Calculated properties

## LaNbMnGe2 in #119
r²SCAN results
dip position in the reflection spectrum: 670 nm
reflectivity at the dip wavelength: 46 %

## BaNi2(AsO4)2 in #148
r²SCAN+U results
electron effective mass m*: 0.44 m_e